Computed values

At the r²SCAN level, Sc2RuAg (P4/mmm) shows a shear elastic modulus of 44.8 GPa, a Young's modulus of 118 GPa, a Poisson's ratio of 0.32, a mass per unit volume of 6.83 g/cc, a hydrostatic bulk modulus of 104 GPa and an elastic anisotropy (universal index) of 0.49.
At the r²SCAN level, tetragonal NbCuGa (No. 139) shows an orbital-resolved DOS at E_F for Nb 4d (eV⁻¹ per Nb atom) of 0.84, an orbital-resolved DOS at E_F for Cu 3d (eV⁻¹ per Cu atom) of 0.11, an orbital-resolved DOS at E_F for Ga 4s (eV⁻¹ per Ga atom) of 0.022 and an orbital-resolved DOS at E_F for Ga 4p (eV⁻¹ per Ga atom) of 0.16.
According to r²SCAN, cubic NbCoRhGa (No. 216) has an orbital-resolved DOS at E_F for Nb 4d (eV⁻¹ per Nb atom) of 0.24, an orbital-resolved DOS at E_F for Co 3d (eV⁻¹ per Co atom) of 0.094, an orbital-resolved DOS at E_F for Rh 4d (eV⁻¹ per Rh atom) of 0.092, an orbital-resolved DOS at E_F for Ga 4s (eV⁻¹ per Ga atom) of 0.001 and an orbital-resolved DOS at E_F for Ga 4p (eV⁻¹ per Ga atom) of 0.043.
According to r²SCAN, monoclinic Ca3Au4Sb2 (No. 12) has a volume-normalised absorption cross-section of a small spherical particle in water over 400–700 nm of 18 μm²/μm³ and a volume-normalised absorption cross-section of a small spherical particle in water over 700–1350 nm of 6.1 μm²/μm³.